Task: estimate the diffusion Monte Carlo on cohesion (with LDA's fixed nodes) result for ICl3 (P-1, No. 2).
Answer: DMC cohesive energy 1.50 eV atom⁻¹

Task: estimate the diffusion Monte Carlo on cohesion (with LDA's fixed nodes) result for BaSe2 (C2/c).
Answer: DMC cohesive energy 4.01 eV atom⁻¹

Task: estimate the diffusion Monte Carlo on cohesion (with LDA's fixed nodes) result for antiperovskite Ca3SbN.
Answer: DMC cohesive energy 3.82 eV atom⁻¹

Q: What does diffusion Monte Carlo on cohesion (with LDA's fixed nodes) give for BaMg2Sb2 (P-3m1, No. 164)?
A: The DMC cohesive energy is 2.99 eV atom⁻¹.

Q: What does diffusion Monte Carlo on cohesion (with LDA's fixed nodes) give for Ba2H2O (Pnma, No. 62)?
A: The DMC cohesive energy is 3.54 eV atom⁻¹.

Task: estimate the diffusion Monte Carlo on cohesion (with LDA's fixed nodes) result for Ba2MgBe3P4 (C222, No. 21).
Answer: DMC cohesive energy 3.76 eV atom⁻¹

Task: estimate the diffusion Monte Carlo on cohesion (with LDA's fixed nodes) result for Ba2BeP2 (Ibam, No. 72).
Answer: DMC cohesive energy 3.81 eV atom⁻¹

Q: What does diffusion Monte Carlo on cohesion (with LDA's fixed nodes) give for LiAlTe2 (I-42d, No. 122)?
A: The DMC cohesive energy is 3.41 eV atom⁻¹.

Task: estimate the diffusion Monte Carlo on cohesion (with LDA's fixed nodes) result for Cs2TeO3 (P-3).
Answer: DMC cohesive energy 3.43 eV atom⁻¹

Task: estimate the diffusion Monte Carlo on cohesion (with LDA's fixed nodes) result for Rb2LiScF6 (Fm-3m).
Answer: DMC cohesive energy 4.86 eV atom⁻¹

Task: estimate the diffusion Monte Carlo on cohesion (with LDA's fixed nodes) result for CsK2Sb (Fm-3m, No. 225).
Answer: DMC cohesive energy 1.84 eV atom⁻¹

Task: estimate the diffusion Monte Carlo on cohesion (with LDA's fixed nodes) result for ClO2F (Cc, No. 9).
Answer: DMC cohesive energy 1.94 eV atom⁻¹

Task: estimate the diffusion Monte Carlo on cohesion (with LDA's fixed nodes) result for Ba2SbAs (P212121).
Answer: DMC cohesive energy 3.56 eV atom⁻¹

Task: estimate the diffusion Monte Carlo on cohesion (with LDA's fixed nodes) result for KCuF4 (C2/m).
Answer: DMC cohesive energy 3.16 eV atom⁻¹

Task: estimate the diffusion Monte Carlo on cohesion (with LDA's fixed nodes) result for Sc2S3 (Immm, No. 71).
Answer: DMC cohesive energy 5.41 eV atom⁻¹
Experimentally, Sc2S3 (Fddd) has a cohesive energy of 5.71 eV per atom (heats of formation).

Q: What does diffusion Monte Carlo on cohesion (with LDA's fixed nodes) give for trigonal Mg3As2?
A: The DMC cohesive energy is 2.81 eV atom⁻¹.

Task: estimate the diffusion Monte Carlo on cohesion (with LDA's fixed nodes) result for MgBe3S4 (I-42m).
Answer: DMC cohesive energy 4.24 eV atom⁻¹

Q: What does diffusion Monte Carlo on cohesion (with LDA's fixed nodes) give for Be11C4N2 (P3m1)?
A: The DMC cohesive energy is 5.00 eV atom⁻¹.

Q: What does diffusion Monte Carlo on cohesion (with LDA's fixed nodes) give for Te2Br (Pmmn)?
A: The DMC cohesive energy is 2.12 eV atom⁻¹.

Q: What does diffusion Monte Carlo on cohesion (with LDA's fixed nodes) give for BrF5 (Cmc2_1, No. 36)?
A: The DMC cohesive energy is 1.71 eV atom⁻¹.

Task: estimate the diffusion Monte Carlo on cohesion (with LDA's fixed nodes) result for Ca3AlAs3 (Pnma, No. 62).
Answer: DMC cohesive energy 3.73 eV atom⁻¹

Task: estimate the diffusion Monte Carlo on cohesion (with LDA's fixed nodes) result for Be3P2 (I-42d).
Answer: DMC cohesive energy 3.66 eV atom⁻¹

Task: estimate the diffusion Monte Carlo on cohesion (with LDA's fixed nodes) result for KClO4 (Pnma).
Answer: DMC cohesive energy 2.85 eV atom⁻¹

Task: estimate the diffusion Monte Carlo on cohesion (with LDA's fixed nodes) result for PN2H (P1).
Answer: DMC cohesive energy 4.17 eV atom⁻¹

Q: What does diffusion Monte Carlo on cohesion (with LDA's fixed nodes) give for NaH2SeI (Pmma, No. 51)?
A: The DMC cohesive energy is 2.54 eV atom⁻¹.

Task: estimate the diffusion Monte Carlo on cohesion (with LDA's fixed nodes) result for Na2ZrCl6 (P21/c).
Answer: DMC cohesive energy 3.94 eV atom⁻¹

Task: estimate the diffusion Monte Carlo on cohesion (with LDA's fixed nodes) result for CaB2C2 (I4/mcm, No. 140).
Answer: DMC cohesive energy 6.23 eV atom⁻¹

Q: What does diffusion Monte Carlo on cohesion (with LDA's fixed nodes) give for KBeSb (P-6m2)?
A: The DMC cohesive energy is 2.63 eV atom⁻¹.

Task: estimate the diffusion Monte Carlo on cohesion (with LDA's fixed nodes) result for Cs3BO3 (P6_3/m, No. 176).
Answer: DMC cohesive energy 4.37 eV atom⁻¹

Task: estimate the diffusion Monte Carlo on cohesion (with LDA's fixed nodes) result for Ca3Al2N4 (C2/c).
Answer: DMC cohesive energy 4.85 eV atom⁻¹

Task: estimate the diffusion Monte Carlo on cohesion (with LDA's fixed nodes) result for cubic antiperovskite Ca3AsN.
Answer: DMC cohesive energy 3.86 eV atom⁻¹

Task: estimate the diffusion Monte Carlo on cohesion (with LDA's fixed nodes) result for NaMgSb (P4/nmm, No. 129).
Answer: DMC cohesive energy 2.36 eV atom⁻¹